DFT results

Pd-Ni compound Pd4Ni (No. 139), uniaxial [110] strain of -1%
functional: PBEsol
lattice parameter along the a axis: 2.708 angstrom
lattice constant c: 18.79 angstrom
mass per unit volume: 11.68 g/cm³
average nearest-neighbor distance: 2.617 angstrom
shortest Ni–neighbor distance in the first coordination shell: 2.556 angstrom
longest center-to-vertex distance in the Ni coordination polyhedron: 2.708 angstrom

RuC2 (ruthenium carbide) (No. 71)
functional: RPA@r²SCAN
ΔH_f: 0.92 eV per atom

Ti-Pt-In compound Ti6PtIn (No. 200)
functional: MS-B86bl
electronic density of states near the Fermi level (within about 0.2 eV): 1.113 states/eV per atom

NiAs-type MgSe (No. 194), (0001) biaxial strain, ε = +3%
functional: r2SCAN
elastic strain energy: 17.08 meV atom⁻¹
average in-plane stress (σ_xx + σ_yy)/2 (tensile > 0): 4.287 GPa